lanthanum and vanadium co-doped Hf<sub>0.5</sub>Zr<sub>0.5</sub>O<sub>2</sub>, monoclinic P21/c polymorph, 9.38% and 9.38% of cation sites respectively, unstressed, disorder represented by a single Hf<sub>13</sub>Zr<sub>13</sub>La<sub>3</sub>V<sub>3</sub>O<sub>64</sub> quasirandom cell by r2SCAN+rVV10 -> effective coordination number of V 4.4, mean bond length of V 1.808 Å, effective coordination number of O 3.0, mean bond length of O 2.084 Å
amorphous In-Ga-Zn oxide (In:Ga:Zn = 10:1:1), O atom (bonded to 3 In and 1 Ga; 3.11 Å from the defect) at interstitial H (charge -1; as a hydroxyl; nearest metals In at 2.5 Å, In at 2.7 Å, In at 2.8 Å, Ga at 2.8 Å and Ga at 2.9 Å) by HSE06 on r2SCAN geometries (remark: such values missed their lab check; a learned potential made the glass; it may ionize in a larger cell; metals trap two of the electrons, and in HSE06 such forms are almost never as stable as charge +1) -> quadrupole coupling C_Q of ¹⁷O -2.07 MHz
amorphous ternary oxide containing indium and zinc in a mole ratio of 2 to 1, O atom (neighbours Zn at 2.05 Å (which has 4 O), In at 2.09 Å (5 O), In at 2.22 Å (6 O), In at 2.22 Å (6 O); 3.5 Å from the defect) at an O vacancy holding one H (charge -1; as H on metal; the missing O was bonded to 2 In and 1 Zn; nearest metals In at 1.4 Å, In at 2.0 Å, Zn at 3.1 Å, Zn at 3.2 Å and In at 3.7 Å) by r2SCAN ΔSCF (remark: not checked against measurements; a learned potential made the glass; metals trap two of the electrons, and in HSE06 such forms are almost never as stable as charge +1; includes a lasting rearrangement of the glass; without the cell's charged background, about 0.2 eV higher per unit of positive charge) -> core-level O 1s binding-energy shift (relative to its element's mean in the defect-free film) 0.09 eV
wet-etch step in which aqueous F⁻ with NH<sub>4</sub>⁺ cleaves the Si-Si bond of SiH(OH)<sub>2</sub>-SiH<sub>3</sub> (cluster model of Si), 1 M pre-complexed etchant, +3 explicit H2O, associative route by PBE0-D3(BJ)/SMD//B3LYP-D4 (remark: this method missed its lab check; the change with temperature is unreliable) -> log10 of the Eyring rate per bond in s⁻¹ (80 °C, 1 mol/L of preassociated etchant) 3.9
single Pd atom adsorbed on monolayer MoTe<sub>2</sub> by GGA-PBEsol (remark: the same calculation in r2SCAN+rVV10 missed its lab check on metal adatoms) -> adsorption energy from the free atom (negative if bound) -2.951 eV
aqueous cleavage of the Si-N bond of Si(SiH3)3-NHSiH3 (a cluster model of silicon-rich nitride) by F⁻, 3 added explicit waters, c(etchant) = 1 mol/L, along the associative path by r2SCAN-D4/SMD//B3LYP-D4 (remark: this method missed its lab check; the vibrations don't confirm a saddle) -> Gibbs energy of the third transition state relative to the separated reactants (Si-N breaks, 25 °C) 72.8 kJ/mol
amorphous ternary oxide containing indium and gallium in a mole ratio of 1 to 1, O atom (bonded to 2 In and 1 Ga; 3.04 Å from the defect) at an O vacancy (charge 0; the missing O was bonded to 3 In and 1 Ga; nearest metals In at 1.6 Å, In at 2.0 Å, Ga at 2.4 Å, In at 2.4 Å and In at 3.7 Å) by LAK on r2SCAN geometries (remark: such values missed their lab check; a learned potential made the glass) -> quadrupole coupling C_Q of ¹⁷O 4.85 MHz
ordered Hf<sub>0.5</sub>Zr<sub>0.5</sub>O<sub>2</sub> in No. 7, (F<sub>O</sub> + Ga<sub>Hf</sub>) complex, polar orthorhombic phase, Hf and Zr in alternate (001) planes, charge -1, spin 1/2, on the O site with 2 Hf and 1 Zr at a mean 2.11 Å, about C1 symmetry, nucleus: Zr with 7 O at 2.01 to 2.30 Å, 3.45 Å from the atom with the most spin by DD-PBE0 on HSE06 geometries (remark: this charge is never the stable one; the isotropic part is numerically unsure by about 3 MHz; the isotropic part lacks core polarization) -> isotropic ⁹¹Zr hyperfine coupling a -2.46 MHz
reaction AlH3(N(CH3)3)* → AlH2(N(CH3)3)* + H* on Mo(110) precovered with 2.3 (Cp) per nm², periodic surface cell of 1.75 square nanometres by RPBE//rev-vdW-DF2 (remark: it may split as it lands) -> activation barrier from the adsorbed reactant 0.15 eV
a Si dangling bond (backed by three O) near the interface of SiO2 on Si0.5Ge0.5(001) strained to Si, 3.6 Å into the amorphous SiO2 from interface 2, total charge 0, reaction: Si-H + H2O → Si-OH + H2 by HISS (remark: one path at one site in one model; an end point may not be fully relaxed; the products have a lower arrangement; not checked against measurements) -> reverse barrier 2.11 eV, reaction energy (final less initial state) -0.42 eV
free monolayer of h-BN, recoil ejection of N from the surface, kick 25° from the outward normal at a random open azimuth to the N atom, which has 3 N-B bonds to the surface and is outermost, 4.06 nm² cell at 0 K, one trajectory after a recoil of 20.71 eV by r2SCAN molecular dynamics -> gain in potential energy (at 39.62 fs) 14.61 eV, gain in potential energy (at 49.08 fs) 14.38 eV
zinc-blende GaAs, Ga<sub>As</sub> defect, overall spin moment 3 μB when the defect charge is +1, 2 μB when it is 0 by DD-r2SCAN (remark: the spin is unsure) -> mass-weighted displacement ΔQ between the charge states (+1/0) 2.44 amu^½ Å, largest displacement of an atom between the charge states (+1/0) 0.11 Å
amorphous ternary oxide containing indium and zinc in a mole ratio of 5 to 1, O atom (bonded to 3 In and 1 Zn; 2.80 Å from the defect) at an O vacancy (charge 0; the missing O was bonded to 2 In and 1 Zn; nearest metals Zn at 1.7 Å, In at 2.1 Å, In at 2.5 Å, Zn at 2.7 Å and In at 3.0 Å) by r²SCAN (remark: not checked against measurements; a learned potential made the glass; it may ionize in a larger cell; with the core hole its sign may differ) -> initial-state O 1s binding-energy shift (relative to its element's mean in the defect-free film) 0.09 eV, initial-state O 1s binding-energy shift (relative to the same atom without the defect) 0.05 eV
V_O in a-In-Ga-Zn-O (In:Ga:Zn = 2:3:1), N = 174 atoms, sample 2, E<sub>F</sub> − E<sub>CBM</sub> = 0, with respect to ½O<sub>2</sub> by HISS (remark: a learned potential made the glass; not checked against measurements; corrected for the glass's own relaxation) -> formation energy at the most stable site (charge +2) 2.53 eV
hydrogen-passivated Si(100)-2×1 surface with one hydrogen atom on each dimer atom, etch step (*Si)2(*SiH)SnH + H2O2(g) → (*Si)(*SiH)SnH(OH) + *Si(OH) (H2O2 breaking the Sn-Si back bond; Sn in place of the reacting Si atom), lateral cell size: 1.18 nm² by r2SCAN+rVV10 (remark: its k-points omit Γ, so the gap may be too wide) -> calculated gap of the thin slab with its surface states (before the step) 1.66 eV, calculated gap of the thin slab with its surface states (with the products adsorbed) 1.76 eV
ferroelectric orthorhombic HfO<sub>2</sub>, (C<sub>O</sub> + Mg<sub>Hf</sub>) complex, charge +4, at a 4-fold site of O, C1 symmetry, local vibrational mode: the 4th highest of 4 by r²SCAN (remark: its lab check passed, but had no case like this) -> isotope shift of the harmonic wavenumber (¹³C in place of ¹²C at the defect's C) -25.9 cm-1
amorphous ternary oxide containing indium and gallium in a mole ratio of 2 to 1, O atom (bonded to 2 In and 1 Ga; 2.29 Å from the defect) at interstitial H (charge +1; as a hydroxyl; nearest metals In at 2.4 Å, In at 2.4 Å, In at 2.7 Å, Ga at 2.7 Å and Ga at 2.9 Å) by r²SCAN (remark: such values missed their lab check; a learned potential made the glass) -> quadrupole coupling C_Q of ¹⁷O 5.95 MHz, field-gradient asymmetry η 0.12
O-covered W(110) (2×1, 0.5 ML, threefold hollows), band of the C-H stretch of CH3 bonded to N (the lower in wavenumber of 2 such; one mode per cell) at the reacting site after the step SiMe3(NMe2) → SiMe3* + NMe2*, slab model with a cell area of 1.1 nm² by r2SCAN+rVV10 (remark: not checked against measurements; the product may have lower forms) -> infrared intensity (per cell, field normal to the surface) 5.0 km/mol
adlayer of Cp on Mo/Si-terminated tetragonal MoSi2(110), periodic surface cell of 1.61 square nanometres by rev-vdW-DF2 -> work function (4.3 per nm²) 4.45 eV, mean Bader charge per adsorbate (4.3 per nm²) -0.66 e
Cu in No. 225, interstitial H paired with Rh substituting for Cu, cell with 108 lattice sites, defect–defect distance 4.00 Å, 1 bridging host atom, H 6-fold coordinated to Cu by PBEsol on rescaled r2SCAN geometries (remark: not checked against measurements) -> binding energy (positive if they attract) 0.025 eV
bilayer of PtSSe (S-Pt-Se from the bottom) on SnS<sub>2</sub> in AbC BaC stacking, stacking listed bottom to top, anions in uppercase, layers strained to a common in-plane lattice constant by rev-vdW-DF2 with spin-orbit coupling (remark: not checked against measurements) -> calculated band gap 0.51 eV
periclase (MgO), vanadium dopant on a Mg site, overall spin moment 2 μB when the defect charge is +1, 3 μB when it is 0 by HISS (remark: this method missed its lab check) -> transition level above valence band (+1/0) 4.18 eV, transition level below conduction band (+1/0) 3.64 eV
first transition state in the aqueous oxidation of the Si-Si bond of Si(NH2)3-SiH3 (a cluster model of silicon-rich nitride) by HO2⁻, 3 further explicit waters, etchant at 1 mol/L, multistep oxidation; at this point: Si-O forms by ωB97M-V/SMD//B3LYP-D4 -> Si-Si Wiberg bond order (bond to the leaving group) 0.89, intrinsic atomic orbital charge on the central Si 1.37 e, intrinsic atomic orbital charge on the leaving Si 0.29 e, Si-O Wiberg bond order (forming bond) 0.18
a shorted capacitor of polar (Pca21) Hf0.5Zr0.5O2 (001) between W(110) electrodes, 8 cation planes thick, ordered alloy, bcc W strained to fit the film, abrupt single-domain model, polarization counted from cubic fluorite, with 1/2 H added for each outermost cation at its top interface by RPBE on r2SCAN+rVV10 geometries (remark: not checked against measurements; such voltages were far off in lab checks, mostly with the wrong sign) -> built-in voltage (top electron barrier minus bottom, at zero displacement field) 0.02 V
GaN(10-10), with one NH2 on each top Ga and one H on each top N, after adsorbing 8.1 HCl per nm², reaction HCl(g) → HCl(surface, split or whole), 0.99 nm² cell by HSE06//r2SCAN+rVV10 (remark: not checked against measurements) -> mean reaction energy (from zero up to this coverage) -1.28 eV, mean reaction energy (from 6.1 per nm² up to this coverage) -1.38 eV
reaction Al(N(CH3)2)3* → Al(N(CH3)2)2* + N(CH3)2* on Al-terminated θ-CuAl2(001) precovered with 2.2 acac per nm², 1.83 nm² cell, acac: acetylacetonate by RPBE//rev-vdW-DF2 (remark: the layer has a lower arrangement that the search missed; the surface itself rearranges; the layer rearranges into a higher form than its reference, and a lower one may exist) -> energy of the transition state relative to the gas-phase reactant 2.93 eV, energy of the transition state less that on the clean surface, both relative to the gas 3.41 eV
O vacancy with 2 added H atoms near the amorphous HfO<sub>2</sub>/amorphous SiO<sub>2</sub> interface, 2.7 Å deep in a-HfO<sub>2</sub>, measured from interface 1 by HSE06 (remark: one site in one model; shallow levels aren't counted; the passivant doesn't stay bonded at the defect) -> stable charge with the Fermi level at the VBM of amorphous HfO2 4 e, stable charge with the Fermi level at the CBM of amorphous HfO2 -2 e
amorphous ternary oxide containing gallium and zinc in a mole ratio of 5 to 1, Ga atom (bonded to 4 O; 3.33 Å from the defect) at an O vacancy (charge +2; the missing O was bonded to 3 Ga; nearest metals Ga at 2.0 Å, Ga at 2.1 Å, Ga at 2.7 Å, Ga at 2.9 Å and Ga at 3.3 Å) by LAK on r2SCAN geometries (remark: such values missed their lab check; a learned potential made the glass; includes a lasting rearrangement of the glass) -> quadrupole coupling C_Q of ⁷¹Ga 16.7 MHz
bare CoSi2(111), ending in a Si-Co-Si trilayer, ordered monolayer of the carboxylic acid C19H38O2 (R-COOH → RCOO* + ½ H2, R = octadecyl), 4.1 × 10¹⁴ molecules/cm², 2 per cell by r2SCAN+rVV10 on rev-vdW-DF2 geometries (remark: this kind of calculation missed its lab check; such changes were mostly too negative) -> change in work function on coating -2.74 eV
CaF<sub>2</sub> in No. 225, brittle cleavage parallel to the (100) crystallographic plane, CaF2-type by r²SCAN (remark: this method missed its lab check; may depend on the slab's thickness; leaves out plastic flow and lattice trapping) -> Griffith mode-I fracture toughness (lowest over the crack front's directions) 0.494 MPa m^0.5, Griffith mode-I fracture toughness (highest over the crack front's directions) 0.498 MPa m^0.5
diamond-cubic Ge in No. 227, (Bi<sub>Ge</sub> + Va<sub>Ge</sub>) complex, at the measured lattice, charge 0, spin 1/2, about Cs symmetry, nucleus: Ge with 3 Ge at 2.46 to 2.49 Å, 3.59 Å from the atom with the most spin by PBEsol on HSE06 geometries (remark: probably depends on the cell's size; sensitive to the k-mesh; rough, as it's sensitive to the k-mesh; the isotropic part lacks core polarization) -> isotropic ⁷³Ge hyperfine coupling a -0.41 MHz, axial ⁷³Ge hyperfine coupling b (A∥ = a + 2b) 0.20 MHz
MoC in P-6m2, Zn on Mo's site, rich limits set by the pure elements or spontaneous vacancies, ignoring other compounds by optB86b-vdW on r2SCAN geometries (remark: not checked against measurements) -> solution energy (Mo-rich, Zn from bulk Zn) 4.21 eV, solution energy (C-rich, Zn from bulk Zn) 3.76 eV